Simulation summary

* free-standing (100) slab of monoclinic (P21/c) ZrO$_{2}$ with 6 cation layers, HF coverage of 1 per 28 Å² on each side: r²SCAN+rVV10 (remark: not checked against measurements) mean d(M–OH) for surface OH bonded to 2 cations 2.12 Å, ⟨q$_{Bader}$⟩ of μ_2-OH at the surface -0.65 e
* the gas-phase dissociative electron attachment e⁻ + Cu(NH2)2 → Cu(NH2)⁻ + NH2: r²SCAN-D4//ωB97X-D3(BJ) (remark: not checked against measurements; the double hybrid and the other functionals disagree) thermochemical threshold at 0 K 2.27 eV